Crystal; Space group; Functional; Result
CsBiFeCl6; C2; HSE06 hybrid DFT; calculated bandgap 3.72 eV
ordered YTe₀.₇₅Se₀.₂₅; R3̄m; r2SCAN+rVV10; ρ × λ (worst axis) 38.6 ×10⁻¹⁶ Ω m²